We ran MACE-MPA-0 (machine-learned potential) on the point defect Fe_Cr in BaCrS2 in P4/nmm, No. 129 (sublattice concentration 1/8) and found that its substitutional energy is 0.4 eV.

When the point defect Bi_Te (site 3 of 3) in BaAg2SiSTe3 in P1, No. 1 (16.7% Bi-doped) is calculated with DFT (LDA) (remark: doubtful), the total magnetization of the cell is 0.400 Bohr magnetons and the largest atomic spin magnetic moment is 0.089 Bohr magnetons.

We ran r2SCAN+SOC on the point defect V_La[0] (next to 1 As, 2 Ge and 3 S) in La4GeAsS2 in P2/m, No. 10 (supercell size: 32 atoms) and found that its electronic DOS in a window of about ±0.4 eV centered on the Fermi energy is 0.293 states/eV per atom.

When the point defect As_S in Al2SSe2 in I4_1md, No. 109 (sublattice concentration 1/6) is calculated with optPBE-vdW, the total magnetization of the cell is 1.003 Bohr magnetons and the largest atomic spin magnetic moment is 0.356 Bohr magnetons.

When a free-standing 2D crystal of Hf3PtSe8 in C2/m, No. 12 (2-layer-thick film) is calculated with HISS, the calculated band gap is 1.4 eV.

When the point defect Cl_O (next to 1 Ga and 1 Si) in catangasite (Ca3Ga3Si2TaO14) (sublattice concentration 1/28) is calculated with DFT-HSE06 (remark: doubtful: it includes the strain energy of another functional's geometry), the substitutional energy is 5.3 eV.

When the point defect S_i[0] in Sn4Ge2S3Te3 in Pm, No. 6 (24-atom cell, μi = μi(pure element)) is calculated with r2SCAN+SOC (remark: doubtful: it includes the strain energy of another functional's geometry), the formation enthalpy is 0.6 eV.

We ran DFT-r2SCAN on Hf substituting for Ba in rhombohedral BaBiO3 in R-3 (1 in 8) and found that its avg. dopant–NN distance (3 neighbors) is 2.040 Å and its relative change in volume per atom is 0.379 %.

We ran DFT-HSE06 on a vanadium dopant on a Hf site in HfTiNi2Ge4 in P4mm, No. 99 (sublattice concentration 1/4) and found that its electronic DOS in a window of about ±0.4 eV centered on the Fermi energy is 0.476 states/eV per atom.

When La2Ni4AuSb3 in P-4m2, No. 115 is calculated with DFT-r2SCAN, the electronic DOS in a window of about ±0.4 eV centered on the Fermi energy is 0.548 states/eV per atom.

When rock-salt InSe in Fm-3m is calculated with DFT-PBEsol, the lattice parameter along the a axis is 5.811 Å.

We ran r2SCAN+rVV10 on the (010) surface plane of NiSn2 in Pnma, No. 62 (film thickness 8.0 Å) and found that its work function is 4.5 eV.

When the point defect Zr_Hf in MgHfPt2Bi2 in Fdd2, No. 43 (sublattice concentration 1/4) is calculated with HISS, the calculated energy gap between occupied and unoccupied states is 0.115 eV.

When Ba2MgCd in P4/mmm, No. 123 is calculated with BEEF-vdW, the compression modulus is 18 GPa.

We ran HISS on the (10-11) surface plane of Eu2O2S in P-3m1, No. 164 (film thickness 11.9 Å) (remark: doubtful) and found that its electron affinity is 1.3 eV.

When HoNi2Ge2 in I4/mmm, No. 139 is calculated with DFT-HSE06 (remark: not the ground state), the calculated band gap is 0.0 eV.

When ZrMo4 in I4/m, No. 87 is calculated with DFT (LDA), the electronic DOS in a window of about ±0.2 eV centered on the Fermi energy is 0.584 states/eV per atom.

When the (101) surface plane of BaLa2O2 in I4/mmm, No. 139 (film thickness 12.2 Å) is calculated with DFT-PBEsol, the electronic DOS in a window of about ±0.2 eV centered on the Fermi energy is 1.139 states/eV per atom.

We ran AM05 on the point defect V_Si[0] (site 4 of 6) in Ge3Si6C in Imm2, No. 44 (50-atom cell, μi = μi(pure element)) (remark: doubtful: it includes the strain energy of another functional's geometry) and found that its formation enthalpy is 1.6 eV.

When the (11-20) surface plane of SrZnSi in P6_3/mmc, No. 194 (film thickness 8.5 Å) is calculated with DFT-PBEsol, the IP is 3.6 eV.

We ran DFT-r2SCAN on the (010) surface plane of CdZn3S4 in Pmn2_1, No. 31 (film thickness 13.4 Å) and found that its IP is 5.9 eV.

When O substituting for P in NiAs-type AlP in P63/mmc (1 in 24) is calculated with SCAN (remark: doubtful), the electronic DOS in a window of about ±0.4 eV centered on the Fermi energy is 0.111 states/eV per atom.

We ran DFT-PBEsol on the point defect V_Fe[0] (next to 10 Fe and 4 Pd) in MnFe5Pd2 in Pmmm, No. 47 (supercell size: 32 atoms) and found that its average outward breathing displacement of the defect's nearest neighbours is -0.027 Å and its max. displacement of host atoms is 0.135 Å.

When the point defect Cl_Se in Cd6SSe2Te3 in Pmm2, No. 25 (sublattice concentration 1/4) is calculated with mBEEF (remark: doubtful: it includes the strain energy of another functional's geometry), the substitutional energy is 0.4 eV.

When the (010) surface plane of PbTe2 in Pnnm, No. 58 (film thickness 11.8 Å) is calculated with DFT-PBEsol, the average distance from each atom to its closest neighbor is 2.861 Å, the slab thickness between the outermost nuclei is 8.762 Å and the shortest interatomic contact is 2.731 Å.

When the point defect Li_i[0] in CaScCuSe3 in P2_1/m, No. 11 (24-atom cell, μi = μi(pure element)) is calculated with r2SCAN+D3(BJ), the formation enthalpy is -0.6 eV.

When the point defect Te_P (next to 1 B) in GaAlBP3 in P3m1, No. 156 (sublattice concentration 1/27) is calculated with DFT-r2SCAN, the lattice parameter along the a axis is 3.663 Å, the c-axis length is 9.153 Å, the mean shortest interatomic distance from the doping site is 2.278 Å and the relative change in volume per atom is 1.310 %.

We ran PET-OMat-S (machine-learned potential) on the point defect Cu_Ti[0] in Cu4TiTe4 in I-42m, No. 121 (36-atom cell, μi = μi(pure element)) and found that its formation enthalpy is 2.5 eV.

When Li3PSSe3 in Cm, No. 8 is calculated with vdW-DF-cx, the hole conductivity effective mass (directional harmonic mean) is 1.087 m_0.

When the (101) surface of NbRu3Ge2 in P4/mmm (8.6 Å film) is calculated with mBEEF (remark: doubtful: it includes the strain energy of another functional's geometry), the surface energy is 2.0 J/m².

We ran optPBE-vdW on Au substituting for Cu in La2Ni3CuAs4 in P-4m2 (1 in 4) and found that its electronic DOS in a window of about ±0.4 eV centered on the Fermi energy is 0.412 states/eV per atom.

We ran DFT-PBEsol on the point defect Cu_Au (8-fold site) in Y3MnAu5 in R-3, No. 148 (sublattice concentration 1/20) and found that its electronic DOS in a window of about ±0.4 eV centered on the Fermi energy is 0.618 states/eV per atom, its near-EF spin polarization is -9.97 %, its total magnetization of the cell is 15.72 Bohr magnetons and its largest atomic spin magnetic moment is 3.904 Bohr magnetons.